DFT results

When an In atom (bonded to 5 O; 3.96 Å from the defect) at an O vacancy (charge 0; the missing O was bonded to 2 In, 1 Ga and 1 Zn; nearest metals In at 2.1 Å, Zn at 2.2 Å, In at 2.3 Å, Ga at 2.4 Å and Zn at 3.3 Å) in amorphous InGaZnO4 is calculated with LAK on r2SCAN geometries (remark: such values missed their lab check, which had only other elements; a learned potential made the glass), the quadrupole coupling C_Q of ¹¹⁵In is -184 MHz.

When an In atom (bonded to 6 O; 2.82 Å from the defect) at an O vacancy holding two H (charge +2; as one H on metal and a hydroxyl; the missing O was bonded to 3 In and 1 Zn; nearest metals In at 2.0 Å, Zn at 2.1 Å, In at 2.3 Å, In at 2.7 Å and Ga at 3.1 Å) in amorphous InGaZnO_x (In/Ga/Zn molar ratio 4/2/3) is calculated with LAK on r2SCAN geometries (remark: such values missed their lab check, which had only other elements; a learned potential made the glass), the quadrupole coupling C_Q of ¹¹⁵In is -149 MHz.

We ran HSE06 on r2SCAN geometries on an In atom (bonded to 6 O at 2.09 to 2.42 Å) in amorphous InGaZnO_x (In/Ga/Zn molar ratio 10/1/1) (pristine structure from quench run 1) (remark: such values missed their lab check, which had only other elements; a learned potential made the glass) and found that its quadrupole coupling C_Q of ¹¹⁵In is 121 MHz.

We ran r²SCAN on an In atom (bonded to 5 O at 2.02 to 2.29 Å) in amorphous InGaZnO_x (In/Ga/Zn molar ratio 2/2/1) (pristine structure from quench run 1) (remark: such values missed their lab check, which had only other elements; a learned potential made the glass) and found that its quadrupole coupling C_Q of ¹¹⁵In is -189 MHz and its field-gradient asymmetry η is 0.72.

When an In atom (bonded to 5 O; 3.81 Å from the defect) at an O vacancy (charge +2; the missing O was bonded to 4 In; nearest metals In at 2.0 Å, In at 2.2 Å, In at 2.5 Å, Ga at 3.2 Å and In at 3.5 Å) in a-InGaO (In:Ga = 1:2) is calculated with r²SCAN (remark: such values missed their lab check, which had only other elements; a learned potential made the glass; includes a lasting rearrangement of the glass; the sign means little, as η is near 1), the quadrupole coupling C_Q of ¹¹⁵In is 202 MHz and the field-gradient asymmetry η is 0.93.

When an In atom (bonded to 5 O at 2.09 to 2.16 Å) in amorphous InGaZnO_x (In/Ga/Zn molar ratio 2/1/2) (pristine structure from quench run 1) is calculated with r2SCAN with semicore states (remark: such values missed their lab check, which had only other elements; a learned potential made the glass; the sign means little, as η is near 1), the quadrupole coupling C_Q of ¹¹⁵In is -181 MHz.

When an In atom (bonded to 6 O at 2.07 to 2.33 Å) in amorphous InGaZnO_x (In/Ga/Zn molar ratio 1/4/1) (pristine structure from quench run 1) is calculated with r2SCAN with semicore states (remark: such values missed their lab check, which had only other elements; a learned potential made the glass), the quadrupole coupling C_Q of ¹¹⁵In is 222 MHz.

We ran r²SCAN on an In atom (bonded to 6 O at 2.10 to 2.55 Å) in amorphous InGaZnO_x (In/Ga/Zn molar ratio 2/1/1) (pristine structure from quench run 5) (remark: such values missed their lab check, which had only other elements; a learned potential made the glass) and found that its quadrupole coupling C_Q of ¹¹⁵In is -100 MHz and its field-gradient asymmetry η is 0.74.

We ran HSE06 on r2SCAN geometries on an In atom (bonded to 5 O; 3.81 Å from the defect) at an O vacancy (charge +2; the missing O was bonded to 2 Ga and 1 Zn; nearest metals Zn at 2.2 Å, Ga at 2.3 Å, Ga at 2.3 Å, Ga at 3.0 Å and Ga at 3.2 Å) in amorphous InGaZnO_x (In/Ga/Zn molar ratio 1/2/1) (remark: such values missed their lab check, which had only other elements; a learned potential made the glass; the sign means little, as η is near 1) and found that its quadrupole coupling C_Q of ¹¹⁵In is -281 MHz.

When an In atom (bonded to 6 O at 2.11 to 2.29 Å) in amorphous InGaZnO_x (In/Ga/Zn molar ratio 3/1/2) (pristine structure from quench run 6) is calculated with HSE06 on r2SCAN geometries (remark: such values missed their lab check, which had only other elements; a learned potential made the glass), the quadrupole coupling C_Q of ¹¹⁵In is -190 MHz.

We ran r²SCAN on an In atom (with a share of the trapped electrons; neighbours O at 2.08, 2.13 and 2.18 Å; nearest metal In at 2.98 Å; 1.76 Å from the defect) at an O vacancy (charge 0; the missing O was bonded to 3 In; nearest metals In at 1.8 Å, In at 1.9 Å, In at 2.3 Å, Zn at 3.1 Å and Zn at 3.2 Å) in a-InZnO (In:Zn = 1:5) (remark: such values missed their lab check, which had only other elements; a learned potential made the glass) and found that its quadrupole coupling C_Q of ¹¹⁵In is -214 MHz and its field-gradient asymmetry η is 0.88.

When an In atom (neighbours O at 2.13, 2.16, 2.20, 2.26 and 2.57 Å; H at 1.79 Å; nearest metal Ga at 3.01 Å; 1.79 Å from the defect) at interstitial H (charge -1; as H on metal; nearest metals In at 1.8 Å, Ga at 1.8 Å, In at 3.1 Å, Ga at 3.1 Å and In at 3.4 Å) in amorphous In-Ga-Zn oxide (In:Ga:Zn = 3:1:1) is calculated with r²SCAN (remark: such values missed their lab check, which had only other elements; a learned potential made the glass; usually not the lowest form at this charge), the quadrupole coupling C_Q of ¹¹⁵In is -306 MHz and the field-gradient asymmetry η is 0.23.

We ran LAK on r2SCAN geometries on an In atom (bonded to 5 O; 3.35 Å from the defect) at interstitial H (charge +1; as a hydroxyl; nearest metals In at 2.5 Å, In at 2.6 Å, In at 2.7 Å, In at 2.8 Å and In at 3.0 Å) in amorphous In2O3 (remark: such values missed their lab check, which had only other elements; a learned potential made the glass) and found that its quadrupole coupling C_Q of ¹¹⁵In is 299 MHz.

When an In atom (bonded to 5 O; to 6 O without the defect; 2.64 Å from the defect) at an O vacancy (charge +2; the missing O was bonded to 3 In; nearest metals In at 2.2 Å, In at 2.4 Å, In at 2.6 Å, In at 3.2 Å and Zn at 3.3 Å) in amorphous In-Zn oxide (In:Zn = 2:1) is calculated with HSE06 on r2SCAN geometries (remark: such values missed their lab check, which had only other elements; a learned potential made the glass; the sign means little, as η is near 1), the quadrupole coupling C_Q of ¹¹⁵In is -208 MHz.

When an In atom (bonded to 5 O at 2.04 to 2.18 Å) in a-InZnO (In:Zn = 5:1) (pristine structure from quench run 1) is calculated with r²SCAN (remark: such values missed their lab check, which had only other elements; a learned potential made the glass), the quadrupole coupling C_Q of ¹¹⁵In is -232 MHz and the field-gradient asymmetry η is 0.83.

We ran HSE06 on r2SCAN geometries on an In atom (bonded to 6 O; 3.54 Å from the defect) at an O vacancy holding one H (charge -1; as H on metal; the missing O was bonded to 3 In and 1 Ga; nearest metals In at 2.0 Å, Ga at 2.1 Å, In at 2.2 Å, In at 2.4 Å and Ga at 3.2 Å) in a-InGaO (In:Ga = 1:1) (remark: such values missed their lab check, which had only other elements; a learned potential made the glass; it may ionize in a larger cell; metals trap two of the electrons, and in HSE06 such forms are almost never as stable as charge +1) and found that its quadrupole coupling C_Q of ¹¹⁵In is 183 MHz.

We ran r²SCAN on an In atom (bonded to 6 O; 3.42 Å from the defect) at interstitial H (charge -1; as H on metal; nearest metals In at 1.7 Å, In at 2.1 Å, In at 3.1 Å, Ga at 3.2 Å and Ga at 3.4 Å) in amorphous InGaZnO_x (In/Ga/Zn molar ratio 4/1/1) (remark: such values missed their lab check, which had only other elements; a learned potential made the glass; usually not the lowest form at this charge) and found that its quadrupole coupling C_Q of ¹¹⁵In is -108 MHz and its field-gradient asymmetry η is 0.88.

When an In atom (bonded to 5 O; 3.79 Å from the defect) at interstitial H (charge +1; as a hydroxyl; nearest metals Zn at 2.6 Å, Ga at 2.7 Å, Zn at 2.8 Å, Zn at 2.8 Å and In at 2.9 Å) in amorphous InGaZnO_x (In/Ga/Zn molar ratio 5/1/6) is calculated with LAK on r2SCAN geometries (remark: such values missed their lab check, which had only other elements; a learned potential made the glass), the quadrupole coupling C_Q of ¹¹⁵In is 110 MHz.

We ran LAK on r2SCAN geometries on an In atom (bonded to 5 O; 3.48 Å from the defect) at an O vacancy (charge +2; the missing O was bonded to 2 In and 1 Ga; nearest metals In at 2.5 Å, In at 2.6 Å, Ga at 2.9 Å, Ga at 3.1 Å and In at 3.5 Å) in a-InGaO (In:Ga = 3:1) (remark: such values missed their lab check, which had only other elements; a learned potential made the glass; the sign means little, as η is near 1) and found that its quadrupole coupling C_Q of ¹¹⁵In is -368 MHz.

When an In atom (bonded to 6 O at 2.02 to 2.62 Å) in a-InGaO (In:Ga = 2:1) (pristine structure from quench run 2) is calculated with HSE06 on r2SCAN geometries (remark: such values missed their lab check, which had only other elements; a learned potential made the glass), the quadrupole coupling C_Q of ¹¹⁵In is 268 MHz.

We ran r2SCAN with semicore states on an In atom (bonded to 6 O at 2.07 to 2.46 Å) in amorphous In-Zn oxide (In:Zn = 1:2) (defect-free, quenched sample 2) (remark: such values missed their lab check, which had only other elements; a learned potential made the glass) and found that its quadrupole coupling C_Q of ¹¹⁵In is -225 MHz.